First-principles data

Q: What does EAM (force field) give for orthorhombic AlPt4Ti (Cmmm, No. 65) (remark: doubtful: it relaxed to a cell whose proportions differ from the given one's by over 8%)?
A: The lowest optical phonon at the zone centre (negative if imaginary) is 80.14 cm⁻¹.

Q: What does rVV10 give for monoclinic F2Ir2SSe (Pm, No. 6)?
A: The highest zone-centre vibration of the computed cell is 417.0 cm⁻¹ and the energy of mixing from IrSF and IrSeF in the R3m structure is 0.169 meV/atom.

Q: What does GGA-PBEsol give for rhombohedral Al4CuSi (R-3m, No. 166)?
A: The resistivity at 300 K is 12.8 μΩ cm.

Task: estimate the EAM (force field) result for hexagonal AlTa2 (P63/mmc, No. 194) (remark: without LO-TO splitting).
Answer: highest zone-center phonon 280 cm-1

Q: What does HSE give for hexagonal Ag5Al (P-62m, No. 189)?
A: The computed band gap is 0.00 eV.

Task: estimate the SCAN0 result for tetragonal LiMgRbSe2 (I-4m2, No. 119).
Answer: volume 25.8 Å³/atom

Q: What does r²SCAN give for zincblende cadmium sulphide (+2.4% strain along the [111] axis, no transverse cell relaxation)?
A: The lowest optical phonon at the zone centre (negative if imaginary) is 217.4 cm⁻¹, the mean electronic relative permittivity is 5.525 and the long-wavelength refractive index (mean over directions) is 2.350.
Measurements on unstrained CdS (hawleyite, F-43m) find a refractive index of 2.5 (at 589 nm). Measurements on unstrained CdS (zincblende, F-43m) find an electronic permittivity of 5.27.

Q: What does DFT-LDA give for monoclinic SnTe4Tl2Zn2 (C2/m, No. 12) (remark: doubtful: the gap is so narrow that the bands may be inverted)?
A: The electron effective mass is 0.18 m_e.

Q: What does rVV10 give for Bi4Se4I3Cl (Cm)?
A: The formation energy is -0.63 eV/atom.

Task: estimate the PET-MAD-S 1.6 (machine-learned potential) result for monoclinic Ba2BrN2 (C2/c, No. 15) (uniaxial strain ∥ [100]: -1.6%).
Answer: energy relative to the unstrained cell 0.813 meV/atom and uniaxial stress, positive in tension -0.641 GPa

Q: What does GGA-PBEsol give for L-FMg2N ((110) in-plane biaxial strain of +1%)?
A: The strain normal to the (110) plane is -0.367 %.

Task: estimate the PET-OMat-S (machine-learned potential) result for rhombohedral Al2BGa2Sb5 (R3m, No. 160).
Answer: formation energy 0.07 eV/atom